Calculated properties

formula  space group  method  lowest zone-centre optic mode frequency (negative when imaginary) [cm-1]
tetragonal GdVO₄  P4/nbm, no. 125  r²SCAN  104.2